DFT results

At the PW6B95-D3(BJ)//ωB97X-D3(BJ) level, the MoF₅···(CH₃)₂NNH₂ reactant complex on the gas-phase protonolysis pathway to Mo(CH₃N(CH₃)NH)F₄ + HF (doublet) (remark: not checked against measurements) shows an enthalpy relative to the separated reactants at 298 K of -144.4 kJ/mol.